With HSE06, we obtain for lanthanum indate in P63/mmc (biaxially strained by +2.4% in the (0001) plane, cell otherwise fixed) a theoretical VBM–CBM gap of 3.49 eV.